Calculations on Ca₂BiF [P2₁/c, No. 14] with r²SCAN+SOC yield a me* of 0.17 m₀.